DFT results

## berlinite AlPO4, +2% biaxial strain in the (0001) plane, other dimensions held
DFT-PBE results
avg. NN distance rNN: 1.585 Å
minimum first-shell coordination distance d_min of P: 1.549 Å
d_max from P to its first coordination shell: 1.550 Å

## Cs2SeBr6 in Fm-3m, +1% biaxial strain in the (001) plane, other dimensions held
DFT-PBEsol results
avg. NN distance rNN: 2.849 Å
minimum first-shell coordination distance d_min of Br: 2.577 Å
d_max from Br to its first coordination shell: 2.579 Å

## AlFeBi2O6 in R3, +3.38% shear strain between [0001] and [11-20]
DFT-PBEsol results
avg. NN distance rNN: 1.989 Å
minimum first-shell coordination distance d_min of Bi: 2.287 Å
d_max from Bi to its first coordination shell: 2.512 Å

## Al8Te3Se3S2 in Pm, on the lattice of Ga8Te3Se3S2
PBE+D3(BJ) results
avg. NN distance rNN: 2.453 Å
⟨dNN⟩ (Al site, 4-fold coordination): 2.519 Å

## GeS in Pnma, on the lattice of SnS
rev-vdW-DF2 results
avg. NN distance rNN: 2.419 Å
⟨dNN⟩ (Ge site, 3-fold coordination): 2.519 Å

## Al2LuLaO6 in I-42m, +2% uniaxial strain along [110], other dimensions held
DFT-PBE results
avg. NN distance rNN: 2.015 Å
minimum first-shell coordination distance d_min of La: 2.495 Å
d_max from La to its first coordination shell: 2.944 Å

## Nb2AsP in Cm, +2% uniaxial strain along [100], other dimensions held
DFT-PBE results
avg. NN distance rNN: 2.574 Å
minimum first-shell coordination distance d_min of Nb: 2.543 Å
d_max from Nb to its first coordination shell: 2.665 Å

## cubic ZrBaO3, +1.5% biaxial strain in the (001) plane, other dimensions held
DFT (LDA) results
avg. NN distance rNN: 2.270 Å
minimum first-shell coordination distance d_min of Zr: 2.080 Å
d_max from Zr to its first coordination shell: 2.112 Å

## rhombohedral CrLaO3, +1.5% uniaxial strain along [0001], other dimensions held
DFT-PBEsol results
avg. NN distance rNN: 2.050 Å
minimum first-shell coordination distance d_min of La: 2.417 Å
d_max from La to its first coordination shell: 2.744 Å

## Ru9Nb2Ta in P4/mmm, -2.4% uniaxial strain along [110], other dimensions held
DFT-PBE results
avg. NN distance rNN: 2.686 Å
minimum first-shell coordination distance d_min of Ta: 2.686 Å
d_max from Ta to its first coordination shell: 2.752 Å

## GaSc2N3 in Cm, on the lattice of In2GaN3
DFT-PBEsol results
avg. NN distance rNN: 2.051 Å
⟨dNN⟩ (Sc site, 4-fold coordination): 2.119 Å

## Pb2InNbO6 in Pmm2, on the lattice of Pb2InVO6
rev-vdW-DF2 results
avg. NN distance rNN: 2.029 Å
⟨dNN⟩ (Nb site, 5-fold coordination): 1.922 Å

## Ga6Se5S, freestanding sheet
DFT (r2SCAN) results
avg. NN distance rNN: 2.425 Å
height difference Δz between the highest and lowest atoms: 4.796 Å
a: 3.741 Å
unit-cell edge length b: 19.42 Å
⟨dNN⟩ (Ga site, 4-fold coordination): 2.441 Å

## PbCdSSe in R3m, on the lattice of CdHgSSe
DFT-PBE results
avg. NN distance rNN: 2.602 Å
⟨dNN⟩ (Pb site, 4-fold coordination): 2.816 Å

## AgIn in P-3m1, +3% biaxial strain in the (0001) plane, other dimensions held
DFT (r2SCAN) results
avg. NN distance rNN: 2.934 Å
minimum first-shell coordination distance d_min of Ag: 2.860 Å
d_max from Ag to its first coordination shell: 3.300 Å

## AlYO3 in R32, -3% uniaxial strain along [0001], other dimensions held
DFT-PBEsol results
avg. NN distance rNN: 1.987 Å
minimum first-shell coordination distance d_min of O: 1.951 Å
d_max from O to its first coordination shell: 2.117 Å

## ZrHf3Se8 in P2/m, +1.5% biaxial strain in the (100) plane, other dimensions held
PBE+D3(BJ) results
avg. NN distance rNN: 2.682 Å
minimum first-shell coordination distance d_min of Se: 2.680 Å
d_max from Se to its first coordination shell: 2.697 Å

## half-Heusler ZrCoSb in F-43m, on the lattice of ZrCoBi
DFT-PBEsol results
avg. NN distance rNN: 2.659 Å
⟨dNN⟩ (Sb site, 4-fold coordination): 2.659 Å

## monoclinic Na2CO3, +1.5% biaxial strain in the (001) plane, other dimensions held
DFT-PBE results
avg. NN distance rNN: 1.702 Å
minimum first-shell coordination distance d_min of O: 1.303 Å
d_max from O to its first coordination shell: 1.304 Å

## PbBa2GeO6 in P4/mmm, on the lattice of Ba2PbSnO6
DFT (r2SCAN) results
avg. NN distance rNN: 2.202 Å
⟨dNN⟩ (Ge site, 6-fold coordination): 2.001 Å

## TiWC2 in R-3m, on the lattice of ZrWC2
DFT (LDA) results
avg. NN distance rNN: 2.226 Å
⟨dNN⟩ (Ti site, 6-fold coordination): 2.238 Å

## Ga3AsP2O12 in C2, +1.6% biaxial strain in the (100) plane, other dimensions held
DFT (r2SCAN) results
avg. NN distance rNN: 1.625 Å
minimum first-shell coordination distance d_min of O: 1.534 Å
d_max from O to its first coordination shell: 1.836 Å

## TiO2-II, -1.5% biaxial strain in the (001) plane, other dimensions held
DFT-PBEsol results
avg. NN distance rNN: 1.860 Å
minimum first-shell coordination distance d_min of O: 1.860 Å
d_max from O to its first coordination shell: 2.048 Å

## GaInAs2 in Aem2, -1.5% uniaxial strain along [001], other dimensions held
DFT (r2SCAN) results
avg. NN distance rNN: 2.488 Å
minimum first-shell coordination distance d_min of Ga: 2.443 Å
d_max from Ga to its first coordination shell: 2.483 Å